DFT results

compound; system; functional; remark; result
SiH3OC(CH3)(CHC(CH3)(O)) adsorbed on Ir(100); -; optB88-vdW//rev-vdW-DF2; "the same calculation in rev-vdW-DF2 missed its lab check; a lower, chelated state may have been missed"; "adsorption energy, with more negative values meaning stronger binding -2.08 eV; formation energy ΔEf with respect to gaseous CH4, H2O, SiH4 and H2 2.92 eV"
amorphous In-Ga-Zn oxide (In:Ga:Zn = 10:1:1); mean spectrum of 8 random O atoms, defect-free, quenched sample 7, 1 eV broadening, energy scale calibrated to ZnO's measured peak; LAK with a full core hole on r2SCAN geometries; "not checked against measurements; a learned potential made the glass"; "O K-edge absorption intensity at the top of peak 1 of 2 (as a cross section) 0.88 Mb; O K-edge XAS intensity at the top of peak 2 of 2 (as a cross section) 0.69 Mb"
Sn impurity at the Σ7 (321)[-111] symmetric tilt grain boundary of face-centered cubic Rh; one segregated atom for every 0.81 nm² of boundary; r²SCAN; "only its sign was checked against measurements; the host has moments that may be an artifact"; "Rice-Wang change in work of separation per solute atom, solute at its most stable site on either fracture surface (negative if embrittling) -1.56 eV; work of separation with solute minus that without, per area (solute at the most stable site of either fracture surface) -0.31 J m⁻²"
bare, unpassivated (101) surface of the anatase polymorph of TiO2; "F atom (bonded to C, and to Ti of the surface; one of 2 alike) of intact adsorbed hexafluorobutadiene, adsorbed at a surface density of 0.86 × 10¹⁴ per cm²"; HSE06 ΔSCF on r2SCAN+rVV10 geometries; "its lab check passed, but had no case like this; at best metastable, as a reacted form is lower"; F 1s BE (vs. E_vac of the adsorbate-free surface, one-point calibration to experiment) 693.40 eV
reaction Co(iPr-amd)2* → Co(iPr-amd)* + iPr-amd* on Si-terminated CoSi2(111) precovered with 5.4 Cl per nm²; 1.49 nm² cell, iPr-amd: N,N'-diisopropylacetamidinate; rev-vdW-DF2; "this method missed its lab check on clean surfaces' barriers; a lower path may have been missed"; Ea,app (from the gas-phase reactant) 0.19 eV
hydroxylated rutile SnO2 (110) surface with terminal and bridging OH densities of 4.7 and 4.7 nm⁻² respectively; "reaction O-H* + Sn(hmds)2 → O-Sn(hmds)* + SiMe3(NHSiMe3) (first ligand exchange; hmds = bis(trimethylsilyl)amido), lateral cell area of 1.29 nm²"; r2SCAN+rVV10; "this method missed its lab check on barriers; crowded by its periodic images; other bonds change too; sensitive to the slab's thickness"; "activation barrier from the adsorbed state 0.36 eV; transition state energy with respect to the isolated reactants -0.90 eV; reverse barrier from the adsorbed products 0.83 eV"
Al(CH3CH(CH2)CH3)3Br(a) → Al(CH3CH(CH2)CH3)3(a) + Br(a) on Al-terminated D0_23-type ZrAl3(110); -; harmonic transition-state theory on optB88-vdW//rev-vdW-DF2; "the same calculation in rev-vdW-DF2 missed its lab check on barriers; no saddle was found on the path; a reactant or product has no intact minimum"; "log₁₀ of the forward rate constant kf (s⁻¹) at 200 °C 12.0; log₁₀ of the forward rate constant kf (s⁻¹) at 300 °C 12.5; log₁₀ of the forward rate constant kf (s⁻¹) at 400 °C 12.8"
H-terminated Ge(111) with one H per top-layer Ge atom; etch step (*Ge)GeI3 + I(g) → *Ge• + GeI4(g) (I• breaking the last Ge-Ge back bond), A = 1.25 nm² per surface cell; RPBE//r2SCAN+rVV10; "not checked against measurements; its electronic state is in doubt; other bonds change too"; energy to desorb the gaseous product -0.27 eV